r2SCAN meta-GGA run on Pt2Ni2SiGe3 (Pm), -1.5% biaxial strain in the (010) plane finished: DOS near E_F (about ±0.2 eV) = 0.285 states/eV per atom, E_strained − E_unstrained = 4.106 meV per atom, ⟨σ_∥⟩ (tension positive) = -2.929 GPa
r2SCAN meta-GGA run on CdIn2SnSb4 (Cm), +1.5% biaxial strain in the (001) plane (remark: doubtful) finished: DOS near E_F (about ±0.2 eV) = 0.026 states/eV per atom
GGA-PBE run on ordered In0.5Ga0.5As0.5Sb0.5 (No. 160), -3% isotropic strain within the (0001) plane finished: DOS near E_F (about ±0.2 eV) = 0.147 states/eV per atom, E_strained − E_unstrained = 15.83 meV per atom, ⟨σ_∥⟩ (tension positive) = -2.838 GPa
GGA-PBE run on NiCu7 (No. 65), 16 GPa finished: DOS near E_F (about ±0.2 eV) = 0.356 states/eV per atom